Calculations on a Hf atom (bonded to 4 O, and to 2 N of the surface) of intact adsorbed Hf(OMe)4 on a-Si$_{3}$N$_{4}$ with 4.3 NH$_{2}$/nm² and 4.3 NH/nm² (adsorbed at a surface density of 0.86 × 10¹⁴ per cm²) with HSE06 ΔSCF on r2SCAN+rVV10 geometries (remark: its lab check passed, but had no case like this; one small patch, and a learned potential made the glass; the surface is metastable, as it has a lower form; its calibration, in a metal, may not carry over; less sure for a transition metal in a compound) yield an E$_{B}$(Hf 4f7/2) (adsorbate-free surface E$_{vac}$ = 0, calibrated to one experimental line) of 20.40 eV.